We ran r2SCAN+SOC on mobile electrons in monoclinic bismuth niobate (BiNbO4) (C2/c, #15) and found that its Seebeck coefficient at 300 K and a carrier concentration of 1e+18 cm⁻³ is -650 uV/K, its Seebeck coefficient at 300 K and a carrier concentration of 1e+19 cm⁻³ is -452 uV/K, its Seebeck coefficient at 300 K and a carrier concentration of 1e+20 cm⁻³ is -258 uV/K and its Seebeck coefficient at 300 K and a carrier concentration of 1e+21 cm⁻³ is -94 uV/K.
We ran HSE06+SOC on electrons in RbAlSiO4 (Pna21) and found that its Seebeck coefficient at 300 K and a carrier concentration of 1e+18 cm⁻³ is -394 uV/K, its Seebeck coefficient at 300 K and a carrier concentration of 1e+19 cm⁻³ is -204 uV/K and its Seebeck coefficient at 300 K and a carrier concentration of 1e+20 cm⁻³ is -63 uV/K.